Calculated properties

| crystal | symmetry | case | method | result | experiment |
|---|---|---|---|---|---|
| zinc-blende beryllium sulfide | F$\bar{4}$3m | -2% isotropic strain within the (001) plane | RS-DDH | theoretical energy band gap 4.1 eV | unstrained BeS (F-43m): band gap 5.5 eV |
| orthorhombic LiCa$_{5}$Ag$_{5}$Sn | Imm2 | - | HISS | mean density of states in a window of roughly ±0.4 eV centred on E$_{F}$ 0.421 states/eV per atom | - |
| cubic TiS2 | Fd-3m | -2% biaxial strain in the (110) plane | r2SCAN-L | theoretical energy band gap 0.0 eV | unstrained TiS2 (P-3m1): band gap 0.2 eV (approximate, degenerate semiconductor) |
| hexagonal ScHfNi$_{4}$Al$_{2}$ | P$\bar{6}$m2 | - | PBEsol | bulk modulus 148 GPa | - |
| rhombohedral Sc$_{4}$Ir$_{3}$ | R$\bar{3}$m | ε_[11$\bar{2}$0] = -1%, uniaxial | HSE06 | theoretical energy band gap 0.0 eV | - |
| tetragonal In$_{3}$AlAs$_{2}$Sb$_{2}$ | P$\bar{4}$m2 | +3.6% [100] uniaxial strain, lateral dimensions fixed | r²SCAN | average nearest-neighbor distance ⟨d$_{NN}$⟩ 2.691 Å; minimum first-shell coordination distance d$_{min}$ of In 2.691 Å; largest In–ligand distance in the first coordination shell 2.836 Å | - |
| hexagonal MgCu$_{5}$ | P$\bar{6}$2m | - | EAM (force field) | average volume per atom 14 Å3/atom | - |
| orthorhombic europium diselenide | Immm | - | OFR2 | mean density of states in a window of roughly ±0.2 eV centred on E$_{F}$ 0.971 states/eV per atom; near-E$_{F}$ spin polarization 95.08 %; largest on-site spin moment 6.095 μB | - |